We ran r2SCAN+D3(BJ) on Hf₂TiSe₄S₂ (P1̄) and found that its S–neighbour distance averaged over the 3 closest atoms is 2.500 Å.